Simulation summary

We ran DD-PBE0 on HSE06 geometries on interstitial Pt in zinc-blende GaAs in F-43m (charge +1, spin 1/2, about C1 symmetry, nucleus: As with 1 Pt at 2.36 Å and 3 Ga at 2.44 to 2.75 Å, with the most spin) and found that its quadrupole coupling constant e²qQ/h of ⁷⁵As is 68.6 MHz and its local spin population from Voronoi analysis is 0.360 electrons.